1. low-density amorphous InGaZnO₄ (5.24 g/cm³), O atom (bonded to 1 In and 2 Ga; 2.85 Å from the defect) at interstitial H (charge -1; as H on metal; nearest metals Ga at 1.6 Å, Zn at 2.4 Å, Zn at 2.4 Å, Zn at 2.8 Å and In at 3.0 Å): r2SCAN (remark: such values missed their lab check; a learned potential made the glass; usually not the lowest form at this charge) oxygen-17 quadrupolar coupling C_Q 4.27 MHz, electric field gradient asymmetry parameter 0.27
2. α-quartz O₂Si in #154, Y(Si), charge 0, spin 1/2, about C1 symmetry, nucleus: O with 1 Si at 1.67 Å and 1 Y at 2.59 Å, with the most spin: PBEsol on HSE06 geometries ¹⁷O Fermi contact term -24.1 MHz, b(¹⁷O) in A∥ = a + 2b -107 MHz, ¹⁷O quadrupolar coupling constant CQ -11.6 MHz, local spin population from Voronoi analysis 0.734 electrons
3. freestanding (110)-oriented rutile TiO₂ (P42/mnm) film 8 cation layers thick, uncovered surfaces: one-shot HSE06 on r²SCAN+rVV10 orbitals and geometries (remark: not checked against measurements; one-shot gaps come out too wide in this compound; the k-mesh can miss a band edge) Eea averaged over the two sides 4.36 eV, calculated bandgap energy (counting any surface states) 3.91 eV
4. amorphous Ga-Zn oxide (Ga:Zn = 5:1), Ga atom (bonded to 4 O; 2.62 Å from the defect) at interstitial H (charge -1; as a hydroxyl; nearest metals Ga at 2.4 Å, Ga at 2.6 Å, Ga at 2.6 Å, Ga at 2.8 Å and Zn at 2.8 Å): r2SCAN (remark: not checked against measurements; a learned potential made the glass; it may ionize in a larger cell; metals trap two of the electrons, and in HSE06 such forms are almost never as stable as charge +1; includes a lasting rearrangement of the glass; without the cell's charged background, about 0.2 eV higher per unit of positive charge; with the core hole its sign may differ) Ga 1s XPS binding energy shift (initial-state approximation) referenced to the mean of all Ga sites in the defect-free film -0.26 eV, initial-state Ga 1s core-level shift (CLS) from the same atom's binding energy in the pristine structure -0.41 eV